Task: estimate the r2SCAN meta-GGA result for Co5V4Sb5 in I-4.
Answer: VB1–VB2 splitting 0.01 eV

Q: What does r2SCAN meta-GGA give for TiBeLaN3 in P21/m?
A: The electric field gradient V_zz at La is -19.9 ×10²¹ V/m², the quadrupole asymmetry parameter for lanthanum is 0.17, the La quadrupolar coupling magnitude is 99.1 MHz, the highest La NQR frequency is 21.2 MHz, the electric field gradient V_zz at Be is -0.168 ×10²¹ V/m² and the quadrupole asymmetry parameter for beryllium is 0.73.

Q: What does r2SCAN meta-GGA give for RuTi2Ge2 in P4/mbm?
A: The Ti 3d partial density of states at the Fermi level per eV per Ti atom is 0.71, the Ru 4d partial density of states at the Fermi level per eV per Ru atom is 0.52, the Ge 4s partial density of states at the Fermi level per eV per Ge atom is 0.008 and the Ge 4p partial density of states at the Fermi level per eV per Ge atom is 0.058.

Q: What does r2SCAN+U give for WSc3O7 in C2221?
A: The 3d orbital population per Sc atom (occupied states) is 1.1, the centre of gravity of the occupied Sc 3d states with respect to the top of the valence band is -3.98 eV, the 5d orbital population per W atom (occupied states) is 3.2, the centre of gravity of the occupied W 5d states with respect to the top of the valence band is -5.18 eV, the 2p orbital population per O atom (occupied states) is 5.0 and the centre of gravity of the occupied O 2p states with respect to the top of the valence band is -3.82 eV.

Q: What does r2SCAN meta-GGA give for Al7Mg6 in R-3m?
A: The Re ε_r at 633 nm wavelength is -38 and the imaginary part of the dielectric constant at a wavelength of 633 nm is 21.

Q: What does r2SCAN meta-GGA give for Y3IrAu2In3 in P-62m?
A: The unscreened free-electron (Drude) plasma energy is 3.61 eV, the smallest principal Drude plasma energy ħω_p is 2.76 eV, the lowest bulk plasmon energy is 12.75 eV, the opaque-surface solar absorptance α_sol is 47 %, the light transmittance τ_v of a 10 nm layer is 23 % and the hyperbolic window width is 0.00 eV.

Task: estimate the r2SCAN meta-GGA result for AlPd3Y3 in Cmcm.
Answer: Y 4d partial density of states at the Fermi level per eV per Y atom 0.67, Pd 4d partial density of states at the Fermi level per eV per Pd atom 0.14 and Al 3p partial density of states at the Fermi level per eV per Al atom 0.68

Q: What does r2SCAN meta-GGA give for ZrTiNi2 in Amm2?
A: The ε_2^inter(0.5 eV) is 70, the ε_2^inter(0.75 eV) is 57, the ε_2^inter(1 eV) is 50, the ε_2^inter(1.25 eV) is 33, the ε_2^inter(1.5 eV) is 25 and the ε_2^inter(2 eV) is 21.